Compound; Space group; System; Method; Remark; Result
Si3Ge (P-4m2) doped with indium to 3.8×10²⁰ cm⁻³ (3.12% of the germanium sites); -; ordered alloy, periodically repeated neutral dopants, lattice constants fixed at the undoped r2SCAN values, no SOC; DFT (r2SCAN); the same calculation in HSE06 missed its lab check; "optical effective mass along c (undoped host with as many holes in rigid bands) 0.322 m_e; optical effective mass perpendicular to c (undoped host with as many holes in rigid bands) 0.325 m_e"
β-Ga2O3; C2/m; interstitial Cu; hybrid DFT (HSE06); "a lower state may be missing; less sure for a partly filled d or f shell; a charge may not be stable; the carriers may be the host's own; the host's gap may be too narrow; this method missed its lab check"; transition level above valence band (+3/+2) 0.18 eV
amorphous In-Ga-Zn oxide (In:Ga:Zn = 1:4:1); -; "O atom (bonded to 3 Ga; 3.07 Å from the defect) at an O vacancy (charge +2; the missing O was bonded to 1 In and 2 Ga; nearest metals Ga at 2.1 Å, In at 2.1 Å, Ga at 2.6 Å, Ga at 3.0 Å and In at 3.5 Å)"; LAK on r2SCAN geometries; "such values missed their lab check; a learned potential made the glass"; quadrupole coupling C_Q of ¹⁷O 6.37 MHz
reaction Al(CH3CH(CH2)CH3)3(g) + Ru(chd)(CO)3(g) → RuAl(s) + chd(g) + 3 CH3C(CH2)CH3(g) + 3 CO(g) + 3/2 H2(g); -; chd: 1,3-cyclohexadiene; CCSD(T) with measured sublimation enthalpies and rev-vdW-DF2's formation energy of the solid; -; reaction enthalpy at 298 K 2.44 eV
bare Al(111); -; Sn atom (bonded to 2 N, and to Al of the surface) of intact adsorbed Sn(NMe2)4, coverage 0.91 per nm²; PBEsol ΔSCF on r2SCAN+rVV10 geometries; "not checked against measurements; partly dissociated, with a bond stretched by over 18%; at best metastable, as a reacted form is lower"; core-level Sn 3d5/2 binding-energy shift (relative to Sn bonded to 4 N in gaseous Sn(NMe2)4, after adding the adsorbate-free surface's work function) -1.99 eV
cubic Al3InP4; No. 215; Pt interstitial, chemically ordered alloy, elemental reservoirs (Δμi = 0 for all species); rev-vdW-DF2 with HSE06 band edges; "a lower state may be missing; not checked against measurements"; "formation energy with Fermi level in mid gap 1.51 eV; most stable charge with Fermi level in mid gap 0.00 e"
H2* → 2 H* on Al-terminated Al3Ta(110) with 2.9 I atoms per nm² preadsorbed; -; surface cell area 1.4 nm²; RPBE//rev-vdW-DF2; "the saddle is mainly another motion than the bond's breaking; it binds differently on the clean surface"; energy of the transition state less that on the clean surface, both relative to the gas -0.24 eV
amorphous indium zinc oxide with an atomic In:Zn ratio of 2:1; -; "O atom (bonded to 3 In and 1 Zn; 2.83 Å from the defect) at interstitial H (charge -1; as H on metal; nearest metals Zn at 1.6 Å, Zn at 2.4 Å, In at 2.7 Å, In at 3.3 Å and In at 3.4 Å)"; DFT (r2SCAN); "such values missed their lab check; a learned potential made the glass; usually not the lowest form at this charge"; "quadrupole coupling C_Q of ¹⁷O 3.47 MHz; field-gradient asymmetry η 0.37"
solid Lu(C11H24N3)(C5H5)2 (C11H24N3 has SMILES CC(C)[N-]C(=NC(C)(C)C)NC(C)C); -; molecular crystal, space group Pbca, 8 formula units per primitive cell, hypothetical packing copied from the Yb analogue; r2SCAN+rVV10//rev-vdW-DF2; the same calculation in rev-vdW-DF2 missed its lab check on differences between like compounds; "static sublimation energy (no vibrations) 143.5 kJ/mol; sublimation enthalpy at 298 K (estimated as the static energy minus 2RT) 138.5 kJ/mol"
an O vacancy with added N near the interface of amorphous Al2O3 on SnO(001); -; 1.1 Å into the amorphous Al2O3 from interface 1; HISS; "one site in one model; shallow levels aren't counted"; stable charge across the gap of SnO -1 e
GaN(11-20) surface without adsorbates; -; neutral Ca atom on Ga's site, 1.14 nm² surface cell; r2SCAN+rVV10; includes a rearrangement of the surface; Bader charge of the Ca atom (in the top atomic layer) 1.55 e
reaction Rh(EtCp)(cod)* → Rh(EtCp)* + cod* on Rh(111) precovered with 5.7 CO per nm²; -; 1.57 nm² cell, cod: 1,5-cyclooctadiene; rev-vdW-DF2; "the barrier may be too high, as the path starts above the reactants' lowest state; DFT didn't follow the whole path"; "Rh-C distance in the transition state (breaking bond) 2.25 Å; magnitude of the transition state's imaginary frequency (rigid slab) 165 cm-1; net Bader charge on the adsorbate in the transition state 0.75 e; zero-point correction to the forward barrier -0.10 eV"